Formula & Symmetry & Theory & Result & experiment \\
\hline
RbCuF3 & Pm-3m & r2SCAN & density 5.06 g/cm3; cohesive energy (E_coh) 3.80 eV per atom; total density of states (TDOS) at EF 0.20 per eV per atom & - \\
CuTaO3 & R-3c & r2SCAN & density 8.83 g/cm3; energy above the convex hull of competing phases 84 meV per atom; cohesive energy (E_coh) 6.31 eV per atom & - \\
breithauptite (NiSb) & P63/mmc & revTPSS & density 8.78 g/cm3; total density of states (TDOS) at EF 0.53 per eV per atom & density 8.74 g/cm³ (breithauptite, X-ray density) \\
TaNb5Se8 & Pm & r2SCAN & density 6.89 g/cm3; energy above the convex hull of competing phases -2 meV per atom; cohesive energy (E_coh) 5.31 eV per atom; total density of states (TDOS) at EF 0.44 per eV per atom & - \\
YGa6Sb3Se6 & P63mc & r2SCAN+rVV10 & density 4.99 g/cm3; energy above the convex hull of competing phases 55 meV per atom; cohesive energy (E_coh) 3.65 eV per atom & - \\
Sr4Zn2Sb2S3 & P-3m1 & r2SCAN+rVV10 & density 4.58 g/cm3; cohesive energy (E_coh) 3.97 eV per atom & - \\
Cs2Co3Sb3 & P63/mcm & r2SCAN+rVV10 & density 5.11 g/cm3; energy above the convex hull of competing phases 402 meV per atom; cohesive energy (E_coh) 3.05 eV per atom; total density of states (TDOS) at EF 0.29 per eV per atom & - \\
GdInTeO6 & P321 & BEEF-vdW & density 6.59 g/cm3 & - \\